Calculated properties

## AlAsO4 (ATO, 420 K, 8 bar), 20% xenon in krypton, pressure swing down to 0.02 bar
PBE-D4 results
working capacity: 0.587 mmol/g
share released: 91.0 %